Simulation summary

| Formula | Symmetry | System | Theory | Surface energy [J/m2] |
|---|---|---|---|---|
| Pd$_4$InSn | Pmc2$_1$ | (130) surface | r2SCAN meta-GGA | 1.20 |